Task: estimate the r²SCAN result for RhSbO4 in #109.
Answer: E_nonpolar − E_polar 459 meV per atom

Q: What does r²SCAN give for Ag2Mo3Te3O16 in #5?
A: The E_nonpolar − E_polar is 430 meV per atom.

Q: What does r²SCAN+rVV10 give for MgHg4S5 in #156?
A: The E_nonpolar − E_polar is 78.9 meV per atom.

Task: estimate the r²SCAN result for MgTa2S4 in #44.
Answer: E_nonpolar − E_polar 319 meV per atom